According to r2SCAN, tetragonal KLiMgS2 (potassium lithium magnesium sulfide) (I-4m2, no. 119) has an electron density-of-states effective mass of 0.32 m_0, an effective density of states at the conduction band edge at 300 K of 4.6e+18 per cm³, a gap to the next-higher conduction band of 0.79 eV, an effective mass of holes of 1.3 m_0, a density of states effective mass of holes of 3.3 m_0 and a Nv at 300 K of 1.5e+20 per cm³.